Calculated properties

- Ta5Ni4P4 [I4/m]: DFT (r2SCAN) density 12.25 g/cm^3, energy relative to competing phases -49 meV per atom, E_coh per atom 6.38 eV atom⁻¹, Fermi-level density of states 0.35 per eV per atom
- tetraboron carbide [Cm]: r2SCAN+rVV10 density 2.55 g/cm^3, energy relative to competing phases -44 meV per atom, E_coh per atom 6.69 eV atom⁻¹ [expt.: B4C (R-3m): density 2.52 g/cm³ (pore-free), cohesive energy 3020 kJ/mol]
- D023 HfAl3 [I4/mmm]: DFT (r2SCAN) density 6.39 g/cm^3, energy relative to competing phases -55 meV per atom, E_coh per atom 4.72 eV atom⁻¹, Fermi-level density of states 0.27 per eV per atom [expt.: density 6.31 g/cm³ (X-ray)]
- LuIr3Ga2 [P6/mmm]: DFT (PBEsol) density 14.84 g/cm^3, energy relative to competing phases 99 meV per atom, Fermi-level density of states 0.48 per eV per atom
- Bi2GeO5 [Cmc21]: DFT (r2SCAN) density 8.09 g/cm^3, energy relative to competing phases 9 meV per atom, E_coh per atom 4.36 eV atom⁻¹
- PrRh4Ga [P6/mmm]: DFT (PBEsol) density 10.20 g/cm^3, energy relative to competing phases 36 meV per atom, Fermi-level density of states 0.72 per eV per atom
- Ti4Ta9V5Ge6C12 [P3m1]: DFT (r2SCAN) density 9.94 g/cm^3, energy relative to competing phases 15 meV per atom, E_coh per atom 7.02 eV atom⁻¹, Fermi-level density of states 0.37 per eV per atom
- TmNi2RuBe2 [Cmmm]: DFT (LDA) density 9.38 g/cm^3, energy relative to competing phases 31 meV per atom, Fermi-level density of states 0.55 per eV per atom
- ordered Hf0.875Zr0.125O2 [P-42m]: DFT (r2SCAN) density 7.86 g/cm^3, energy relative to competing phases 36 meV per atom, E_coh per atom 7.75 eV atom⁻¹
- Mg2Ir2Si [Immm]: DFT (PBEsol) density 9.30 g/cm^3, energy relative to competing phases 20 meV per atom, Fermi-level density of states 0.39 per eV per atom
- iron monoboride [I41/amd]: DFT (r2SCAN) density 6.78 g/cm^3, energy relative to competing phases 8 meV per atom, E_coh per atom 5.69 eV atom⁻¹, Fermi-level density of states 0.42 per eV per atom [expt.: FeB (orthorhombic, Pnma): density 6.73 g/cm³ (theoretical density)]
- NH4Lu2Be2F11 [P63]: DFT (r2SCAN) density 4.32 g/cm^3, energy relative to competing phases 77 meV per atom, E_coh per atom 5.03 eV atom⁻¹
- PdInSn [Fmmm]: DFT (r2SCAN) density 9.15 g/cm^3, energy relative to competing phases 70 meV per atom, E_coh per atom 3.62 eV atom⁻¹, Fermi-level density of states 0.38 per eV per atom
- Tl2Ge2O7 [C2/m]: DFT (r2SCAN) density 7.27 g/cm^3, energy relative to competing phases 27 meV per atom, E_coh per atom 4.22 eV atom⁻¹
- YU2C3 [I4/mmm], treated as non-magnetic: DFT (r2SCAN) density 10.76 g/cm^3, E_coh per atom 6.58 eV atom⁻¹, Fermi-level density of states 1.639 per eV per atom
- LaCo11Al2 [I-42m]: DFT (r2SCAN) density 7.67 g/cm^3, energy relative to competing phases 51 meV per atom, E_coh per atom 4.62 eV atom⁻¹, Fermi-level density of states 0.78 per eV per atom